{"formula": "Ir(111) with adsorbed CCC", "xc": "rev-vdW-DF2", "minimum adsorbate–surface C–Ir distance [Å]": 2.04, "carbon–carbon bond length in the adsorbate [Å]": 1.39}